First-principles data

Within r2SCAN meta-GGA, Y<sub>2</sub>NiIn<sub>8</sub> (P4/mmm, tetragonal) is found to have a net spin moment of 0.0 Bohr magnetons per atom. Within r2SCAN meta-GGA, La<sub>3</sub>RhSn (Pnma, orthorhombic) (wavelength: 633, thickness: 10) is found to have a smallest principal value of ħω_p of 1.84 eV, an ω<sub>p</sub>,mid/ω<sub>p</sub>,max (principal values) of 0.93, a power reflection coefficient at 633 nm of 52 %, a quasi-static Q<sub>LSPR</sub> (−ε<sub>1</sub>/ε<sub>2</sub>) at 633 nm of 0.00, a CIELAB L* of 75 and an a* value of 2.